Simulation summary

1. silicon vacancy close to the interface between a SiO2 overlayer and 4H-SiC(11-20), in 4H-SiC, 5.3 Å from interface 1, site coordinated by 4 C: HISS (remark: one site in one model; the same calculation in HSE06 missed its lab check) effective Hubbard correlation energy U of the defect at charge -2 0.34 eV, effective Hubbard correlation energy U of the defect at charge -3 0.59 eV
2. O interstitial near the amorphous Al2O3/amorphous In3GaZn2O8 interface, 1.3 Å from interface 1 in a-Al2O3, bonded to 2 O for q = +2 and to 3 Al for q = -2: r2SCAN (remark: one site in one model; includes a wider rearrangement of the stack; the defect moves or rebonds away from this site; not converged with the cell's size; its depth differs with its charge; the same calculation in HSE06 missed its lab check) effective Hubbard correlation energy U of the defect at charge 0 0.56 eV, effective Hubbard correlation energy U of the defect at charge -1 -0.34 eV
3. interstitial H near SiO2 on Si-strained Si0.5Ge0.5(001), 0.6 Å inside a-SiO2 from interface 1, Si coordination number 2 (q = +1) and 1 (q = -1): r2SCAN (remark: one site in one model; its rebonding leaves an atom further out short of a bond; the same calculation in HSE06 missed its lab check) effective Hubbard correlation energy U of the defect at charge 0 -0.10 eV
4. a regular O atom (as a self-trapping site) near the interface of amorphous Al2O3 on amorphous InGa3Zn2O8, 1.9 Å into the amorphous Al2O3 from interface 2, at a site bonded to 2 Al: HISS (remark: one site in one model; the same calculation in HSE06 missed its lab check) effective Hubbard correlation energy U of the defect at charge +1 -0.06 eV
5. near-interface O vacancy in HfO2/GaN(0001), 2.1 Å deep in a-HfO2 on N-face GaN (000-1), interface 2, 3 Hf neighbours: HISS (remark: one site in one model; a lower structure may be missing; the same calculation in HSE06 missed its lab check) effective Hubbard correlation energy U of the defect at charge +1 0.37 eV
6. interstitial hydrogen close to the interface between Al2O3 and In0.5Ga0.5As(110), 0.1 Å into the In0.5Ga0.5As from interface 2, the lower (110) face of In0.5Ga0.5As against Al2O3, bonded to 1 As at charge +1, bonded to 1 Ga at charge -1: r2SCAN (remark: one site in one model; its depth differs with its charge; the same calculation in HSE06 missed its lab check) effective Hubbard correlation energy U of the defect at charge 0 -1.04 eV
7. interstitial B near the interface of SiO2 on Si3N4, 1.1 Å into the amorphous Si3N4 from interface 2, bonded to 1 N + 2 O at charge +3, bonded to 1 N + 1 O + 1 Si at charge -1: r2SCAN (remark: one site in one model; includes a wider rearrangement of the stack; its rebonding leaves an atom further out short of a bond; the defect moves or rebonds away from this site; the same calculation in HSE06 missed its lab check) effective Hubbard correlation energy U of the defect at charge +2 -1.05 eV, effective Hubbard correlation energy U of the defect at charge +1 2.04 eV
8. In interstitial near the amorphous Al2O3/amorphous InGaZn4O7 interface, 4.5 Å into the amorphous Al2O3 from interface 2, bonded to 6 O at charge +3, bonded to 1 Al + 1 O at charge +1: HSE06 (remark: one site in one model; this method missed its lab check) effective Hubbard correlation energy U of the defect at charge +2 -1.08 eV
9. N_O near the a-SiO2/a-InGaZnO4 interface, site in the amorphous InGaZnO4 film, 2.5 Å off interface 1, bonds to 1 gallium, 1 indium and 1 zinc: TASK (remark: one site in one model; includes a wider rearrangement of the stack; not converged with the cell's size; the same calculation in HSE06 missed its lab check) effective Hubbard correlation energy U of the defect at charge +1 -1.03 eV, effective Hubbard correlation energy U of the defect at charge 0 0.46 eV
10. V_Ge near the GeO2/Ge(001) interface, 5.1 Å into Ge from interface 1, 4-fold Ge-coordinated site: r2SCAN (remark: one site in one model; not converged with the cell's size; the same calculation in HSE06 missed its lab check) effective Hubbard correlation energy U of the defect at charge -1 0.12 eV, effective Hubbard correlation energy U of the defect at charge -2 0.52 eV
11. interstitial O near the interface of amorphous ZrO2 on amorphous Al2O3, 2.7 Å into the amorphous Al2O3 from interface 1, bonded to 1 Al + 1 O at charge +2, bonded to 2 Al + 1 Zr at charge -2: HISS (remark: one site in one model; the same calculation in HSE06 missed its lab check) effective Hubbard correlation energy U of the defect at charge +1 -0.41 eV
12. an interstitial O2 molecule in amorphous In-Ga-Zn oxide (In:Ga:Zn = 1:1:2), at a site beside a void where it rests at charge 0 as a triplet O2 molecule, with O bonded to no metal, and O bonded to no metal: HSE06 (relaxed in HSE06) (remark: a learned potential made the glass; not checked against measurements, and a related check on crystals missed; one site in one model; includes a lasting rearrangement of the glass) effective correlation energy U_eff 0.12 eV
13. O-site N dopant in amorphous InGaZnO (In/Ga/Zn = 3/1/1), original O-site coordination: 1 Zn + 2 In at 1.92, 2.06 and 2.08 Å, respectively: HSE06 (relaxed in HSE06) (remark: a learned potential made the glass; not checked against measurements, and a related check on crystals missed; one site in one model; includes a lasting rearrangement of the glass) effective correlation energy U_eff -0.29 eV
14. interstitial O near the interface of amorphous Al2O3 on monolayer MoS2, 2.1 Å into the amorphous Al2O3 from interface 1, bonded to 1 Al + 1 O at charge +2, bonded to 2 Al + 1 H at charge -2: HISS (remark: one site in one model; the defect moves or rebonds away from this site; its depth differs with its charge; the same calculation in HSE06 missed its lab check) effective Hubbard correlation energy U of the defect at charge 0 2.00 eV
15. O interstitial near the amorphous Al2O3/amorphous SiO2 interface, interface 2, 0.7 Å inside the a-SiO2, the +1 charge state binding to 1 Al and 1 Si, the -2 state to 1 Al and 1 Si: r2SCAN (remark: one site in one model; the defect moves or rebonds away from this site; its depth differs with its charge; the same calculation in HSE06 missed its lab check) effective Hubbard correlation energy U of the defect at charge 0 1.44 eV, effective Hubbard correlation energy U of the defect at charge -1 0.63 eV
16. vacancy on the Ga site near the interface of SiO2 and GaN (1-100), 6.3 Å deep in GaN, measured from interface 1, 4-fold coordinated by N: HSE06 (remark: one site in one model; the defect moves or rebonds away from this site; this method missed its lab check) effective Hubbard correlation energy U of the defect at charge +3 0.91 eV
17. V_Si near the SiO2/Si(111) interface, 1.9 Å into Si from interface 1, 4-fold Si-coordinated site: r2SCAN (remark: one site in one model; a nearby site is lower; a lower state of another sort isn't counted; the same calculation in HSE06 missed its lab check) effective Hubbard correlation energy U of the defect at charge 0 0.82 eV
18. an O vacancy near the interface of amorphous HfO2 on amorphous Al2O3, 3.0 Å into the amorphous HfO2 from interface 1, at a site bonded to 3 Hf: r2SCAN (remark: one site in one model; not converged with the cell's size; a lower structure may be missing; the same calculation in HSE06 missed its lab check) effective Hubbard correlation energy U of the defect at charge +1 -0.16 eV
19. near-interface H interstitial at coherently strained Al0.5Ga0.5N on GaN(0001), in GaN, 2.7 Å from the Ga-face GaN(0001)/Al0.5Ga0.5N interface (no. 1), bonded to 1 N for q = +1 and 3 Ga for q = -1: HISS (remark: one site in one model; its depth differs with its charge; the same calculation in HSE06 missed its lab check) effective Hubbard correlation energy U of the defect at charge 0 -1.88 eV
20. Zn_Al near the a-Al2O3/a-InGaZnO4 interface, 0.9 Å deep in the a-Al2O3 layer measured from interface 1, bonded to 4 O: TASK (remark: one site in one model; includes a wider rearrangement of the stack; involves a charge at which the stack's own anions bond to each other; not converged with the cell's size; the same calculation in HSE06 missed its lab check) effective Hubbard correlation energy U of the defect at charge 0 0.32 eV
21. In on As's site near the interface of HfO2 on In-terminated InAs(001), 5.0 Å into the InAs from interface 2, the lower cation-terminated (001) face of InAs against HfO2, at a site bonded to 4 In: TASK (remark: one site in one model; includes a wider rearrangement of the stack; its depth differs with its charge; the same calculation in HSE06 missed its lab check) effective Hubbard correlation energy U of the defect at charge +3 -0.36 eV
22. missing indium atom near the interface of In0.5Ga0.5As coherently grown on InP(001), 5.1 Å deep in In0.5Ga0.5As, measured from interface 1, 4-fold coordinated by As: HSE06 (remark: one site in one model; this method missed its lab check) effective Hubbard correlation energy U of the defect at charge -2 0.24 eV
23. Al replacing Si near the interface of SiO2 on the polar Al0.25Ga0.75N surfaces, 1.9 Å into amorphous SiO2 from interface 2 (N face, (000-1), of Al0.25Ga0.75N), site bonded to 1 N + 3 O: HISS (remark: one site in one model; includes a wider rearrangement of the stack; involves a charge at which the stack's own anions bond to each other; the same calculation in HSE06 missed its lab check) effective Hubbard correlation energy U of the defect at charge 0 0.59 eV
24. interstitial oxygen near the HfSiO4/Si(001) heterointerface, 0.5 Å deep on the Si side of interface 2, lower Si(001)/HfSiO4, 3 Si bonds at q = +2, 2 Si bonds at q = -2: TASK (remark: one site in one model; its rebonding leaves an atom further out short of a bond; the same calculation in HSE06 missed its lab check) effective Hubbard correlation energy U of the defect at charge -1 -3.04 eV
25. missing arsenic atom near the interface of Al0.25Ga0.75As coherently grown on GaAs(001), z = 5.0 Å into Al0.25Ga0.75As, with z = 0 at interface 1, site surrounded by 1 Al and 3 Ga nearest neighbours: r2SCAN (remark: one site in one model; the defect moves or rebonds away from this site; includes a wider rearrangement of the stack; not converged with the cell's size; the same calculation in HSE06 missed its lab check) effective Hubbard correlation energy U of the defect at charge -2 -0.22 eV
26. an N vacancy near the interface of Si3N4 on GaN(1-100), 1.6 Å into the GaN from interface 2, at a site bonded to 4 Ga: HSE06 (remark: one site in one model; this method missed its lab check) effective Hubbard correlation energy U of the defect at charge +1 2.19 eV, effective Hubbard correlation energy U of the defect at charge 0 0.03 eV, effective Hubbard correlation energy U of the defect at charge -1 1.20 eV
27. O vacancy close to the Ge(001)/SiO2 interface, 5.3 Å deep in the a-SiO2 layer measured from interface 2, bonded to 2 Si: r2SCAN (remark: one site in one model; the same calculation in HSE06 missed its lab check) effective Hubbard correlation energy U of the defect at charge +1 -2.14 eV
28. vacancy on the Ga site near the interface of Al2SiO5 and GaN (0001), depth 4.1 Å in GaN, interface 2 = N-polar (000-1) GaN meeting Al2SiO5, 4 N nearest neighbours: r2SCAN (remark: one site in one model; the defect moves or rebonds away from this site; not converged with the cell's size; the same calculation in HSE06 missed its lab check) effective Hubbard correlation energy U of the defect at charge +2 -0.22 eV, effective Hubbard correlation energy U of the defect at charge +1 0.29 eV
29. W on Ga's site near the interface of amorphous HfO2 on amorphous InGa3Zn2O8, 0.9 Å into the amorphous InGa3Zn2O8 from interface 2, at a site bonded to 4 O: r2SCAN (remark: one site in one model; includes a wider rearrangement of the stack) effective Hubbard correlation energy U of the defect at charge +1 -0.19 eV
30. interstitial hydrogen near the HfO2/Si(001) heterointerface, 0.6 Å on the a-HfO2 side of interface 2, the lower (001) face of Si, +1 state bonded to 1 O, -1 state bonded to 1 Si: TASK (remark: one site in one model; the same calculation in HSE06 missed its lab check) effective Hubbard correlation energy U of the defect at charge 0 -1.43 eV
31. interstitial C atom close to the interface between Al2O3 and 4H-SiC(0001), Al2O3/4H-SiC(0001) Si-face interface 1, 3.1 Å into the amorphous Al2O3, neighbours 1 Al, 2 O at q = +2 and 4 Al at q = -4: r2SCAN (remark: one site in one model; its depth differs with its charge; the same calculation in HSE06 missed its lab check) effective Hubbard correlation energy U of the defect at charge +1 -0.05 eV, effective Hubbard correlation energy U of the defect at charge 0 0.81 eV
32. interstitial oxygen close to the interface between Al2O3 and GaN(0001), 0.0 Å into the GaN from interface 2, the N face, (000-1), of GaN against Al2O3, bonded to 3 Ga at charge +2, bonded to 3 Al at charge -2: TASK (remark: one site in one model; includes a wider rearrangement of the stack; the defect moves or rebonds away from this site; its depth differs with its charge; the same calculation in HSE06 missed its lab check) effective Hubbard correlation energy U of the defect at charge +1 -0.84 eV